Simulation summary

LiAu (F-43m)
functional: r2SCAN with independent particles and G0W0's gap, at 589 nm
double refraction at 589 nm (if that is longer than the direct-gap wavelength): 0.000
refractive index at 589 nm (for photon energies below the direct gap): 2.64

Al5Mn13Cu6Te24 (C222, No. 21)
functional: r2SCAN+rVV10, Reuss's bound at 300 K
Reuss bulk modulus KR at room temperature (r2SCAN): 47.6 GPa

ScY5La6O18 (P21/c, No. 14)
functional: DFT-r2SCAN
B0: 147 GPa

BaCoS2O8 (R-3, No. 148)
functional: r2SCAN+U
remark: the magnetic order is undecided
maximum on-site magnetic moment: 2.66 μB
magnetization: 0.23 T
ferromagnetic stabilization energy relative to the lowest competing magnetic order: 0.0 meV per magnetic atom